First-principles data

HISS predicts that MgCd3ZnS3Se2 (space group P1) (P1 order with 47% unlike pairs) (remark: doubtful: it includes the strain energy of another functional's geometry) has an energy per atom referenced to the Cm-ordered phase with 37% unlike pairs of -11.14 meV/atom. MN15 gives Al2 As5 B2 In1 (space group P1, No. 1) (P1 order with 50% unlike pairs) (remark: doubtful: it includes the strain energy of another functional's geometry) an energy per atom referenced to the Cm-ordered phase with 37% unlike pairs of 11.59 meV/atom.